## La4SnGe3 (space group Cm), -1% biaxial strain in the (010) plane
HSE12s results
density of states within about 0.2 eV of the Fermi level: 0.667 states/eV per atom
energy relative to the unstrained cell: 2.756 meV/atom
mean in-plane stress, positive in tension: -1.517 GPa

## Zr3TiBi2As2 (space group P3m1)
r²SCAN+SOC results
density of states within about 0.2 eV of the Fermi level: 0.316 states/eV per atom

## RhCu2In (space group P4/mmm), uniaxial strain ∥ [001]: +2.4%
HSE06 results
density of states within about 0.2 eV of the Fermi level: 0.182 states/eV per atom
mean Fermi velocity: 8.085 10⁵ m/s
energy relative to the unstrained cell: 3.334 meV/atom
uniaxial stress, positive in tension: 3.369 GPa

## CaMgRh2N2 (space group P4/mmm)
SG4 results
density of states within about 0.2 eV of the Fermi level: 0.469 states/eV per atom

## La5Ag (space group P4/mmm), +3% isotropic strain within the (110) plane
r²SCAN+rVV10 results
density of states within about 0.2 eV of the Fermi level: 1.411 states/eV per atom
energy relative to the unstrained cell: 6.881 meV/atom
mean in-plane stress, positive in tension: 1.022 GPa

## LaHg3Al (space group I4mm)
r²SCAN+SOC results
density of states within about 0.2 eV of the Fermi level: 0.404 states/eV per atom

## Ag3AuCu2Sn2 (space group Amm2)
HSE06 results
remark: doubtful: differences from other cells or methods may come from unequal k-meshes, smearings or other settings
density of states within about 0.2 eV of the Fermi level: 0.191 states/eV per atom

## Ti2Mo2C3 (space group C2/m), +0.75% isotropic strain within the (001) plane
LDA results
density of states within about 0.2 eV of the Fermi level: 0.395 states/eV per atom

## ZrMoS3Te (space group P3m1)
vdW-DF2 results
density of states within about 0.2 eV of the Fermi level: 0.592 states/eV per atom

## CoTeI (space group Pmmn), at 2 GPa
HSE06 results
density of states within about 0.2 eV of the Fermi level: 0.200 states/eV per atom

## PtNi3 (space group R-3m), +4.5% shear strain between [1-100] and [0001]
HISS results
remark: doubtful: the cell isn't fully relaxed
density of states within about 0.2 eV of the Fermi level: 0.170 states/eV per atom
spin polarisation near the Fermi level: 38.12 %
largest spin moment on one atom: 1.225 μB
energy relative to the unstrained cell: -11.10 meV/atom
shear stress: 1.306 GPa

## Ta2WVC4 (space group Cmmm)
r2SCAN results
density of states within about 0.2 eV of the Fermi level: 0.432 states/eV per atom

## A15 V3Au
PBEsol results
density of states within about 0.2 eV of the Fermi level: 1.758 states/eV per atom

## L12 NbZn3 (space group Pm-3m)
r2SCAN results
density of states within about 0.2 eV of the Fermi level: 0.330 states/eV per atom
mean Fermi velocity: 5.724 10⁵ m/s
Drude plasma energy (mean over directions): 4.617 eV
resistivity times mean free path, ρλ (mean over directions): 14.91 10⁻¹⁶ Ω m²

## TiVC (space group P4/nmm), in the unit cell of TiVN
SCAN results
density of states within about 0.2 eV of the Fermi level: 0.706 states/eV per atom

## Sn2Si3 (space group Imm2), at p = 1.5 GPa
r2SCAN results
density of states within about 0.2 eV of the Fermi level: 0.052 states/eV per atom

## MoIr (space group Cmmm)
MS0 results
density of states within about 0.2 eV of the Fermi level: 0.777 states/eV per atom
mean Fermi velocity: 4.134 10⁵ m/s

## NbMoTe4 (space group P-6m2)
HSE06 results
density of states within about 0.2 eV of the Fermi level: 0.408 states/eV per atom

## BaNiSn3 (space group I4mm), +2% biaxial strain in the (001) plane, other dimensions held
r²SCAN+SOC results
density of states within about 0.2 eV of the Fermi level: 0.391 states/eV per atom
energy relative to the unstrained cell: 9.152 meV/atom
mean in-plane stress, positive in tension: 2.637 GPa

## VRu2Zn (space group P4/mmm)
vdW-DF3-opt2 results
density of states within about 0.2 eV of the Fermi level: 0.690 states/eV per atom
mean Fermi velocity: 3.492 10⁵ m/s
shear modulus (Hill average): 90.19 GPa
Young's modulus (Hill average): 239.5 GPa
elastic constant C11: 358.8 GPa
elastic constant C12: 178.4 GPa

## Ag2AuIn (space group P4/mmm)
LDA results
density of states within about 0.2 eV of the Fermi level: 0.300 states/eV per atom
mean Fermi velocity: 11.73 10⁵ m/s

## Ti4WRu (space group P4/mmm)
HSE06 results
density of states within about 0.2 eV of the Fermi level: 1.111 states/eV per atom

## Mg3Zr2 (space group R-3m)
r2SCAN results
density of states within about 0.2 eV of the Fermi level: 0.653 states/eV per atom

## VS2 (space group R-3m)
rVV10 results
density of states within about 0.2 eV of the Fermi level: 0.547 states/eV per atom
mean Fermi velocity: 3.183 10⁵ m/s
spin polarisation near the Fermi level: 2.63 %
largest spin moment on one atom: 0.564 μB